Simulation summary

With HSE06, we obtain for CuGeF6 (P-1) a theoretical minimum direct band gap of 4.84 eV and a theoretical band gap in the presence of spin-orbit coupling of 4.75 eV.
With HSE06, we obtain for Hg4SeS3 (Pmn21) a theoretical minimum direct band gap of 0.30 eV.
In the lab, SiC (3C, F-43m) shows a smallest direct gap of 6.0 eV (298 K). Calculations on 8H-SiC (No. 186) with HSE06 yield a theoretical minimum direct band gap of 3.85 eV.
Calculations on Y₄MnSe₇ (No. 8) with HSE06 yield a theoretical minimum direct band gap of 1.81 eV.